DFT results

1. reactant complex of the gas-phase abstraction Al(CH3CH(CH3)O)(CH3)2 + Cl → Al(CH3CH(CH2)O)(CH3)2 + HCl, spin multiplicity 2: PBE0-D3(BJ)//ωB97X-D3(BJ) (remark: not checked against measurements) enthalpy minus the summed enthalpies of the isolated reactants, all at 298 K -198.6 kJ/mol